compound; space group; case; theory; remark; result
B20 CoSi; P213; Au substituting for Si, 1 in 16; PBEsol+SOC; doubtful; M_tot per cell 1 Bohr magnetons
NbW₂Mo₃; Cmmm; (010) surface, slab thickness = 19.0 Å; PET-MAD-S 1.6 (machine-learned potential); -; E_surf 3.82 J m⁻²
Sn₂InSbTe₅; P2₁; cadmium substituting for antimony (Cd_{Sb}), substituted fraction x = 1/4; BEEF-vdW; doubtful: it includes the strain energy of another functional's geometry; substitutional energy 0.15 eV
ScZrZn2; Cmcm; (010) surface, 14.0 Å film; PET-OMAD-S (machine-learned potential); -; E_surf 1.53 J m⁻²
SnGe₅SeTe₅; P1; gallium substituting for germanium (Ga_{Ge}) (site 4 of 5), substituted fraction x = 1/10; DFT-PBEsol; -; "unit-cell parameter a 4.147 Å; b-axis lattice constant 7.209 Å; c 11.27 Å; average nearest-neighbor distance at the 6-coordinate dopant site 2.980 Å; relative change in mean atomic volume -1.379 %"
TlCuHfS₃; Cmcm; (110) surface, slab thickness = 7.1 Å; hybrid DFT (HSE06); -; E_surf 0.44 J m⁻²
MgZr₂Al; P4/mmm; -; DFT (r2SCAN); -; "unit-cell parameter a 3.020 Å; c 9.153 Å"
InGaAl₃Sb₅; Cm; tin substituting for antimony (Sn_{Sb}) (next to 3 Al and 1 In), 10% Sn-doped; hybrid DFT (HSE06); -; "theoretical max. energy gap near EF 0.954 eV; theoretical occupied-unoccupied gap 0.000 eV"
orthorhombic ZnGeN2; Pna21; (010) surface, 16.0 Å film; vdW-DF-cx; -; conduction band minimum below the vacuum level 4.17 eV
RhPdAs; P-62m; (10-10) surface, 16.7 Å film; r2SCAN+D3(BJ); -; theoretical Eg 0.00 eV
Au₈Ga₂Sb; C2/m; -; DFT-PBEsol; -; theoretical Eg 0.00 eV
Ta₄Ru₅Zn; P4/mmm; neutral vacant tantalum site (Va_{Ta}) (8-fold site), 40-atom simulation cell, with respect to the elemental phases; r2SCAN+SOC; doubtful: it includes the strain energy of another functional's geometry; defect formation enthalpy ΔHf 0.66 eV
Y3MnAl3Si2; P-62m; -; DFT-PBEsol; not the ground state; "C44 101.2 GPa; Hill-averaged Poisson ratio 0.197; polycrystalline longitudinal sound velocity 6.596 km s⁻¹; polycrystalline shear wave velocity 4.053 km s⁻¹; elastic-constant Debye temperature TD 501.8 K"
NaCl-type scandium monoselenide; -; germanium substituting for scandium (Ge_{Sc}), substituted fraction x = 1/16; vdW-DF-cx; -; D(E) averaged from about 0.4 eV below to about 0.4 eV above EF 0.605 states/eV per atom
RbHS; R3m; Cs substituting for Rb, 1 in 12; DFT (r2SCAN); -; "theoretical max. energy gap near EF 3.644 eV; theoretical occupied-unoccupied gap 3.644 eV"
D019 Fe₃Ge; P6₃/mmc; (101̄1) surface, slab thickness = 6.0 Å; DFT-PBEsol; -; "average nearest-neighbor distance ⟨dNN⟩ 2.397 Å; height difference between the highest and lowest nuclei in the film 5.102 Å; shortest interatomic distance 2.366 Å"
FeCuIr₄Al₈; Pmmm; -; DFT (r2SCAN); -; "crystallographic density Dx 9.042 g/cm³; average nearest-neighbor distance ⟨dNN⟩ 2.513 Å; unit-cell parameter a 5.828 Å; b-axis lattice constant 5.873 Å; c 5.924 Å; mean Fe–neighbor distance (8 nearest neighbors) 2.489 Å"
cesium chromium triiodide (CsCrI₃); Pbcn; selenium substituting for iodine (Se_{I}) (site 1 of 2), substituted fraction x = 1/24; DFT-PBEsol; -; "unit-cell parameter a 7.923 Å; b-axis lattice constant 13.81 Å; c 6.666 Å; average nearest-neighbor distance at the 2-coordinate dopant site 2.426 Å; relative change in mean atomic volume -0.878 %"
Sc₅Ni₄Zn; P4/mmm; (110) surface, slab thickness = 4.5 Å; DFT-PBEsol; -; E_vac − EF 3.38 eV
BaAu₂GeSn; P4/nmm; -; DFT-PBEsol; -; D(E) averaged from about 0.4 eV below to about 0.4 eV above EF 0.426 states/eV per atom
Sc3ZnN2; P63/mmc; Co substituting for Zn, 1 in 8; HISS; -; largest on-site spin moment 2.245 Bohr magnetons
Hf₂MoSi₂; P4/mbm; (101) surface, slab thickness = 11.4 Å; optB88-vdW; doubtful: it includes the strain energy of another functional's geometry; E_surf 2.57 J m⁻²
Ir₂CoPt; R3m; (112̄0) surface, slab thickness = 8.1 Å; HISS; -; "D(E) averaged from about 0.2 eV below to about 0.2 eV above EF 0.407 states/eV per atom; spin polarization ratio near the Fermi energy 6.17 %; largest on-site spin moment 2.487 Bohr magnetons"
CdHg₄SeTe₄; Imm2; (010) surface, slab thickness = 6.8 Å; hybrid DFT (HSE06); -; E_vac − E_VBM 5.33 eV
ordered Sr₀.₂₅Ca₀.₇₅Cu; P3m1; (112̄0) surface, slab thickness = 4.2 Å; hybrid DFT (HSE06); -; theoretical Eg 0.00 eV
Nb4InC2P; P-6m2; (11-20) surface, 6.4 Å film; DFT-PBEsol; -; E_vac − EF 3.88 eV
La4RhIn; C2/c; -; hybrid DFT (HSE06); -; D(E) averaged from about 0.4 eV below to about 0.4 eV above EF 0.791 states/eV per atom
diplatinum silicide (Pt₂Si); P31m; zinc substituting for platinum (Zn_{Pt}) (11-fold site), substituted fraction x = 1/18; rev-vdW-DF2; doubtful: it includes the strain energy of another functional's geometry; substitutional energy 0.31 eV
In5Te2SeS2; C2/m; neutral Se-on-Te antisite, 30-atom cell, from the pure elements; optB88-vdW; doubtful: it includes the strain energy of another functional's geometry; defect formation enthalpy ΔHf -0.53 eV
Al₂SiTe; I4̄2d; (110) surface, slab thickness = 14.7 Å; HISS; -; theoretical Eg 1.27 eV
In₂AlF₆; C2/m; oxygen substituting for fluorine (O_{F}) (2-fold site), 4.17% O-doped; hybrid DFT (HSE06); -; D(E) averaged from about 0.4 eV below to about 0.4 eV above EF 0.018 states/eV per atom
Mn₃Fe₄; C2/m; (110) surface, slab thickness = 7.6 Å; PBEsol+DMFT; -; "max. long-lived d moment (PM state) 2.566 Bohr magnetons; largest instantaneous d-shell magnetic moment 3.056 Bohr magnetons"